CsK3Ag2SbBi (Pm) was studied in r²SCAN+rVV10 (remark: doubtful: it includes the strain energy of another functional's geometry), where its enthalpy of mixing ΔH_mix from the Amm2 end members K4Ag2SbBi and Cs4Ag2SbBi equals 13.56 meV per atom.